| crystal | space group | system | method | remark | result |
|---|---|---|---|---|---|
| monoclinic HfO2 | P21/c | interstitial O, in its lowest form at each charge | r2SCAN | not checked against measurements | Ω_rel for q = +1 with EF at the valence-band maximum 7.4 Å^3; relaxation volume (charge state +1, electron reservoir at the CBM) 8.3 Å^3 |
| wurtzite aluminum nitride | - | Ni on the Al site (Ni(Al)), in its lowest form at each charge | HSE06 | not checked against measurements | Ω_rel for q = -1 with EF at the valence-band maximum 3.9 Å^3; relaxation volume (charge state -1, electron reservoir at the CBM) -3.1 Å^3; strain derivative of the defect formation energy, dE_f/dε, for biaxial tension in the (001) plane, q = -1, EF at the VBM -196 meV/%; minimum ∂E_form/∂ε over orientations, uniaxial tension along [100] with lateral relaxation, charge state -1, Fermi level at Ev -76 meV/%; maximum strain derivative of the defect formation energy over orientations, uniaxial tension along [100], charge state -1, Fermi level at the VBM -56 meV/% |
| 4H-silicon carbide | - | B on the Si site (B(Si)), in its lowest form at each charge | HSEsol | not checked against measurements | Ω_rel for q = -1 with EF at the valence-band maximum -6.2 Å^3; relaxation volume (charge state -1, electron reservoir at the CBM) -6.5 Å^3; strain derivative of the defect formation energy, dE_f/dε, for biaxial tension in the (001) plane, q = -1, EF at the VBM 202 meV/%; formation energy change per unit tensile strain under [100] uniaxial stress, q = -1, EF at the valence band maximum 79 meV/% |
| IGZO | P2/m | zinc divacancy (V(Zn)–V(Zn)), with its cations ordered, in its lowest form at each charge | HSE06 | not checked against measurements | Ω_rel for q = -1 with EF at the valence-band maximum 0.3 Å^3; relaxation volume (charge state -1, electron reservoir at the CBM) -3.4 Å^3 |